First-principles data

r2SCAN+rVV10 gives the (001) surface of NiHfF7 (P212121) an electron affinity (semilocal DFT) of 9.46 eV and an ionization potential (semilocal DFT) of 10.22 eV.

r2SCAN+rVV10 predicts that the (10-10) surface of Cs8Li5Cu3Te8 (P-6m2) (remark: from the mean of two faces 0.3 eV apart) has an electron affinity (semilocal DFT) of 1.15 eV and an ionization potential (semilocal DFT) of 2.65 eV.

r2SCAN+rVV10 predicts that the (010) surface plane of Al1 As2 Cs2 Li1 (#64) has an electron affinity (semilocal DFT) of -0.08 eV and an ionization potential (semilocal DFT) of 1.47 eV.

r2SCAN+rVV10 predicts that the (010) surface of Pt4Br7F9 (P2) (remark: from the mean of two unlike faces) has an electron affinity (semilocal DFT) of 6.68 eV and an ionization potential (semilocal DFT) of 7.91 eV.

r2SCAN+rVV10 gives the (10-3) surface of Sc2Cr3O12 (P-1) an electron affinity (semilocal DFT) of 5.88 eV and an ionization potential (semilocal DFT) of 8.51 eV.

r2SCAN+rVV10 predicts that the (010) surface plane of Bi2 Ga4 O9 (#55) (remark: about 0.8 eV less on a face of like energy; the crystal distorts in a learned potential) has an electron affinity (semilocal DFT) of 2.87 eV and an ionization potential (semilocal DFT) of 6.21 eV.

r2SCAN meta-GGA gives the (107) surface of Cs2Rb6K6Si4Te3F24 (I4mm) (remark: about 0.5 eV more on a face of like energy) an electron affinity (semilocal DFT) of 0.39 eV and an ionization potential (semilocal DFT) of 3.01 eV.

r2SCAN+rVV10 predicts that the (010) surface plane of Al5 C4 N5 Si4 (#36) (remark: from the mean of two faces 1.6 eV apart; about 0.7 eV less on a face of like energy) has an electron affinity (semilocal DFT) of 2.17 eV and an ionization potential (semilocal DFT) of 5.17 eV.

r2SCAN+rVV10 gives the (11-20) surface of TlErZnS3 (R3m) (remark: 4f levels left out) an electron affinity (semilocal DFT) of 3.23 eV and an ionization potential (semilocal DFT) of 4.91 eV.

r2SCAN+rVV10 predicts that the (10-14) surface plane of B3 Ga2 O9 Tl1 (#165) has an electron affinity (semilocal DFT) of 5.06 eV and an ionization potential (semilocal DFT) of 7.95 eV.

r2SCAN+rVV10 gives the (0001) surface plane of N4 Si2 W1 (#194) an electron affinity (semilocal DFT) of 3.00 eV and an ionization potential (semilocal DFT) of 5.09 eV.

r2SCAN meta-GGA gives the (121) surface plane of Gd2 Hf1 Mg1 O6 (#11) (remark: about 1.3 eV less on a face of like energy) an electron affinity (semilocal DFT) of 1.98 eV and an ionization potential (semilocal DFT) of 6.60 eV.

r2SCAN+rVV10 gives the (210) surface plane of Ca1 Na1 Sb1 (#62) (remark: about 1.1 eV less on a face of like energy) an electron affinity (semilocal DFT) of 2.61 eV and an ionization potential (semilocal DFT) of 4.10 eV.

r2SCAN+rVV10 gives the (0001) surface of Rb3Rh2I9 (R3m) an electron affinity (semilocal DFT) of 4.50 eV and an ionization potential (semilocal DFT) of 5.61 eV.

r2SCAN+rVV10 predicts that the (100) surface plane of Al1 In1 P2 (#115) has an electron affinity (semilocal DFT) of 3.76 eV and an ionization potential (semilocal DFT) of 5.61 eV.

r2SCAN+rVV10 gives the (001) surface plane of Ag2 F6 Te1 (#136) (remark: a learned potential puts a cut that couldn't be used 0.06 J/m² lower; the crystal distorts in a learned potential) an electron affinity (semilocal DFT) of 3.32 eV and an ionization potential (semilocal DFT) of 6.15 eV.

r2SCAN+rVV10 predicts that the (11-1) surface plane of As3 Be2 P1 Si2 (#5) has an electron affinity (semilocal DFT) of 4.24 eV and an ionization potential (semilocal DFT) of 5.44 eV.

r2SCAN+rVV10 predicts that the (001) surface plane of As2 Cl1 F1 Ge2 S6 (#2) (remark: the crystal distorts in a learned potential) has an electron affinity (semilocal DFT) of 3.61 eV and an ionization potential (semilocal DFT) of 6.27 eV.

r2SCAN+rVV10 gives the (101) surface plane of Mn1 S7 Y4 (#8) an electron affinity (semilocal DFT) of 5.22 eV and an ionization potential (semilocal DFT) of 6.27 eV.

r2SCAN+rVV10 gives the (100) surface plane of α-Bi2Ti4O11 an electron affinity (semilocal DFT) of 3.86 eV and an ionization potential (semilocal DFT) of 6.40 eV.

r2SCAN meta-GGA predicts that the (310) surface plane of La2 O5 Si1 (#36) has an electron affinity (semilocal DFT) of 1.01 eV and an ionization potential (semilocal DFT) of 5.37 eV.

r2SCAN+rVV10 predicts that the (100) surface of ScAlN2 (Pna21) has an electron affinity (semilocal DFT) of 1.39 eV and an ionization potential (semilocal DFT) of 4.78 eV.

r2SCAN+rVV10 predicts that the (001) surface plane of Cs1 Mg1 S1 Sc1 Se2 (#11) (remark: about 1.6 eV more on a face of like energy) has an electron affinity (semilocal DFT) of 0.66 eV and an ionization potential (semilocal DFT) of 2.84 eV.

r2SCAN+rVV10 predicts that the (110) surface plane of Ac2 O7 Pb2 (#74) has an electron affinity (semilocal DFT) of 5.12 eV and an ionization potential (semilocal DFT) of 5.88 eV.

r2SCAN+rVV10 predicts that the (010) surface plane of Bi1 Ga1 Se3 (#40) has an electron affinity (semilocal DFT) of 4.53 eV and an ionization potential (semilocal DFT) of 6.04 eV.

r2SCAN+rVV10 gives the (101) surface plane of Nb1 O5 V1 (#62) an electron affinity (semilocal DFT) of 6.03 eV and an ionization potential (semilocal DFT) of 8.81 eV.

r2SCAN+rVV10 predicts that the (001) surface plane of O5 Te2 (#4) has an electron affinity (semilocal DFT) of 5.10 eV and an ionization potential (semilocal DFT) of 7.62 eV.

r2SCAN+rVV10 predicts that the (100) surface plane of Cs2 Ge1 Mg1 Se2 Te2 (#5) (remark: a learned potential puts a cut that couldn't be used 0.07 J/m² lower) has an electron affinity (semilocal DFT) of 3.01 eV and an ionization potential (semilocal DFT) of 4.96 eV.

r2SCAN meta-GGA gives the (110) surface plane of Al2 Ba1 Ge2 N6 Sr1 (#26) (remark: about 1.1 eV more on a face of like energy) an electron affinity (semilocal DFT) of 0.12 eV.

r2SCAN+rVV10 predicts that the (001) surface plane of Cd5 Cl1 H1 O1 S5 Zn1 (#6) has an electron affinity (semilocal DFT) of 5.44 eV and an ionization potential (semilocal DFT) of 7.21 eV.

r2SCAN+rVV10 gives the (11-20) surface of Zn3WO6 (R-3) (remark: about 0.8 eV more on a face of like energy) an electron affinity (semilocal DFT) of 3.54 eV and an ionization potential (semilocal DFT) of 6.29 eV.

r2SCAN+rVV10 gives the (001) surface plane of Cd1 Cl1 H1 Hg1 S3 Zn1 (#2) (remark: about 1.2 eV less on a face of like energy) an electron affinity (semilocal DFT) of 5.35 eV and an ionization potential (semilocal DFT) of 7.15 eV.